Simulation summary

With HSE06 with spin-orbit coupling where it matters, over all directions, we obtain for tetragonal Ga₂SiTe [I-42d] a conduction-band effective mass of 0.38 m0.

With DFT (r2SCAN), we obtain for the hexagonal TiVGaN (10-11) surface [P6₃mc] a surface energy σ of 1.90 J/m2.